Task: estimate the GGA-PBEsol result for monoclinic ordered Mg0.25Zn0.75Se (Cm) (remark: without LO-TO splitting).
Answer: maximum zone-center phonon frequency (no LO-TO splitting) 310 1/cm

Q: What does PET-OMat-S (machine-learned potential) give for TaCuTe2 (P21/m) (remark: without LO-TO splitting)?
A: The maximum zone-center phonon frequency (no LO-TO splitting) is 208 1/cm.

Q: What does r²SCAN give for Ru6Al5Si (Cmmm) (remark: without LO-TO splitting)?
A: The maximum zone-center phonon frequency (no LO-TO splitting) is 361 1/cm.

Task: estimate the MACE-MPA-0 (machine-learned potential) result for rhombohedral BaPdC2O6 (R-3m) (remark: without LO-TO splitting).
Answer: maximum zone-center phonon frequency (no LO-TO splitting) 1297 1/cm